r2SCAN on HSE06 geometries predicts that Al(Zr)–F(O) in monoclinic ZrO2 (charge +1, spin 1/2, on the O site with 3 Zr at a mean 2.09 Å, about C1 symmetry, nucleus: O with 4 Zr at 2.15 to 2.32 Å, 2.55 Å from the atom with the most spin) (remark: a lower, rearranged state exists; in a test radical the isotropic part was over 25% off the all-electron value) has an isotropic ¹⁷O hyperfine constant A_iso of -6.52 MHz and an axial component of the ¹⁷O hyperfine tensor, (A∥ − A_iso)/2 of -4.51 MHz.
DD-PBE0 on HSE06 geometries gives La(Hf)–Nb(Hf) in baddeleyite-type HfO2 (charge +2, spin 1, about C1 symmetry, nucleus: O with 3 Hf at 2.13 to 2.29 Å and 1 O at 2.36 Å, with the most spin) an isotropic ¹⁷O hyperfine constant A_iso of -21.1 MHz, an axial component of the ¹⁷O hyperfine tensor, (A∥ − A_iso)/2 of -59.2 MHz, a ¹⁷O CQ of -13.8 MHz and an integrated spin magnetization in the atom's Voronoi volume of 0.790 electrons.
DD-PBE0 on HSE06 geometries gives C(Al)–Mg(Al) in sapphire (Al2O3) (charge +2, spin 1, about C1 symmetry, nucleus: O with 2 Al at 1.85 to 1.90 Å and 1 Mg at 1.97 Å, with the most spin) an isotropic ¹⁷O hyperfine constant A_iso of -28.2 MHz, an axial component of the ¹⁷O hyperfine tensor, (A∥ − A_iso)/2 of -64.3 MHz, a ¹⁷O CQ of -14.4 MHz and an integrated spin magnetization in the atom's Voronoi volume of 0.847 electrons.
PBEsol on HSE06 geometries gives Ga on Si's site next to Ge on Si's site in alpha-quartz SiO2 (space group P3221) (charge +1, spin 1, about C1 symmetry, nucleus: O with 1 Ge at 1.83 Å and 1 Ga at 1.95 Å, with the most spin) (remark: not a gapped ground state in this method) an isotropic ¹⁷O hyperfine constant A_iso of -8.14 MHz, an axial component of the ¹⁷O hyperfine tensor, (A∥ − A_iso)/2 of -39.3 MHz, a ¹⁷O CQ of -5.32 MHz and an integrated spin magnetization in the atom's Voronoi volume of 0.578 electrons.
DD-PBE0 on HSE06 geometries gives a Cr(Hf) center in HfZrO4 (space group Pc) (polar orthorhombic phase, Hf and Zr in alternate (001) planes, charge -2, spin 2, about C1 symmetry, nucleus: O with 2 Zr at 2.06 to 2.18 Å and 1 Hf at 2.11 Å, 2.5 Å from the atom with the most spin) an isotropic ¹⁷O hyperfine constant A_iso of -7.50 MHz, an axial component of the ¹⁷O hyperfine tensor, (A∥ − A_iso)/2 of -1.08 MHz and an integrated spin magnetization in the atom's Voronoi volume of 0.038 electrons.
PBEsol on HSE06 geometries gives Zr on Mg's site in MgO (space group Fm-3m) (charge +1, spin 1/2, about D4h symmetry, nucleus: O with 1 Zr at 2.10 Å and 5 Mg at 2.13 to 2.17 Å, 2.1 Å from the atom with the most spin, mean of 2 alike) an isotropic ¹⁷O hyperfine constant A_iso of 1.42 MHz, an axial component of the ¹⁷O hyperfine tensor, (A∥ − A_iso)/2 of -0.63 MHz, a ¹⁷O CQ of 1.08 MHz and an integrated spin magnetization in the atom's Voronoi volume of 0.003 electrons.
DD-PBE0 on HSE06 geometries gives N(O)–V(La) in hexagonal La2O3 (space group P-3m1) (charge -3, spin 1/2, on the O site with 6 La at a mean 2.73 Å, about C1 symmetry, nucleus: O with 4 La at 2.35 to 2.46 Å, 4.32 Å from the atom with the most spin) an isotropic ¹⁷O hyperfine constant A_iso of -0.67 MHz, an axial component of the ¹⁷O hyperfine tensor, (A∥ − A_iso)/2 of -0.51 MHz, a ¹⁷O CQ of -0.54 MHz and an integrated spin magnetization in the atom's Voronoi volume of 0.003 electrons.
hybrid DFT (HSE06) predicts that Al(Si)–Ti(Hf) in zircon-type HfSiO4 (charge +2, spin 3/2, about C1 symmetry, nucleus: O with 1 Al at 1.81 Å and 2 Hf at 2.20 to 2.37 Å, with the most spin) has an isotropic ¹⁷O hyperfine constant A_iso of -15.7 MHz, an axial component of the ¹⁷O hyperfine tensor, (A∥ − A_iso)/2 of -42.1 MHz, a ¹⁷O CQ of -14.6 MHz, a nuclear quadrupole coupling asymmetry η of 0.18, an integrated spin magnetization in the atom's Voronoi volume of 0.850 electrons and a spin-up minus spin-down s occupation in the atom's PAW sphere of 0.012 electrons.
PBEsol on HSE06 geometries gives O(N)–O(N) in h-BN (at the measured lattice, charge -1, spin 1/2, about C1 symmetry, nucleus: O with 2 B at 1.37 Å, part of the defect, 2.56 Å from the atom with the most spin) an isotropic ¹⁷O hyperfine constant A_iso of -2.94 MHz, an axial component of the ¹⁷O hyperfine tensor, (A∥ − A_iso)/2 of -0.62 MHz and an integrated spin magnetization in the atom's Voronoi volume of 0.007 electrons.
PBEsol on HSE06 geometries gives La(Zr)–N(O) in zircon (ZrSiO4) (charge +1, spin 1/2, about C1 symmetry, nucleus: O with 1 Si at 1.61 Å, 1 Zr at 2.17 Å and 1 La at 2.29 Å, 4.84 Å from the atom with the most spin) (remark: a lower, rearranged state exists) an isotropic ¹⁷O hyperfine constant A_iso of -4.90 MHz, an axial component of the ¹⁷O hyperfine tensor, (A∥ − A_iso)/2 of -2.06 MHz, a ¹⁷O CQ of -2.55 MHz and an integrated spin magnetization in the atom's Voronoi volume of 0.012 electrons.
hybrid DFT (HSE06) gives Co on Ti's site in rutile TiO2 (space group P42/mnm) (charge 0, spin 1/2, about C1 symmetry, nucleus: O with 1 Co at 1.91 Å and 2 Ti at 1.93 to 2.00 Å, 1.91 Å from the atom with the most spin) (remark: a lower, rearranged state exists) an isotropic ¹⁷O hyperfine constant A_iso of 1.05 MHz, an axial component of the ¹⁷O hyperfine tensor, (A∥ − A_iso)/2 of -8.21 MHz, a ¹⁷O CQ of -5.33 MHz, a nuclear quadrupole coupling asymmetry η of 0.24, an integrated spin magnetization in the atom's Voronoi volume of 0.007 electrons and a PAW-sphere p spin population of the atom of 0.004 electrons.
hybrid DFT (HSE06) gives a Cu(Ge) center in argutite (GeO2) (charge +1, spin 2, about C2v symmetry, nucleus: O with 3 Ge at 1.86 to 1.93 Å, 4.45 Å from the atom with the most spin, mean of 4 alike) an isotropic ¹⁷O hyperfine constant A_iso of -0.79 MHz, an axial component of the ¹⁷O hyperfine tensor, (A∥ − A_iso)/2 of -1.38 MHz, a ¹⁷O CQ of 7.63 MHz, a nuclear quadrupole coupling asymmetry η of 0.09, an integrated spin magnetization in the atom's Voronoi volume of 0.026 electrons and a spin-up minus spin-down s occupation in the atom's PAW sphere of 0.001 electrons.
r2SCAN on HSE06 geometries predicts that a Rh(Sn) center in tetragonal rutile SnO2 (charge 0, spin 1/2, about D2h symmetry, nucleus: O with 1 Rh at 1.97 Å and 2 Sn at 2.10 Å, 1.97 Å from the atom with the most spin, mean of 2 alike) (remark: in a test radical the isotropic part was over 25% off the all-electron value) has an isotropic ¹⁷O hyperfine constant A_iso of -13.2 MHz and an axial component of the ¹⁷O hyperfine tensor, (A∥ − A_iso)/2 of -17.5 MHz.
DD-PBE0 on HSE06 geometries predicts that a vanadium-on-Ga substitution in InGaZnO4 (space group P2/m) (Ga and Zn ordered in rows, charge 0, spin 1, about Cs symmetry, nucleus: O with 1 Ga at 1.88 Å, 1 V at 1.93 Å and 1 Zn at 2.00 Å, 1.93 Å from the atom with the most spin, mean of 2 alike) has an isotropic ¹⁷O hyperfine constant A_iso of 3.05 MHz, an axial component of the ¹⁷O hyperfine tensor, (A∥ − A_iso)/2 of -2.27 MHz, a ¹⁷O CQ of 4.60 MHz and an integrated spin magnetization in the atom's Voronoi volume of 0.025 electrons.
DD-PBE0 on HSE06 geometries predicts that Ir on Ga's site in beta-Ga2O3 (space group C2/m) (charge +1, spin 1/2, on the Ga site with 6 O at a mean 2.00 Å, about Cs symmetry, nucleus: O with 2 Ga at 1.88 Å and 1 Ir at 1.95 Å, 1.95 Å from the atom with the most spin) has an isotropic ¹⁷O hyperfine constant A_iso of -15.0 MHz, an axial component of the ¹⁷O hyperfine tensor, (A∥ − A_iso)/2 of -21.8 MHz, a ¹⁷O CQ of 5.24 MHz and an integrated spin magnetization in the atom's Voronoi volume of 0.127 electrons.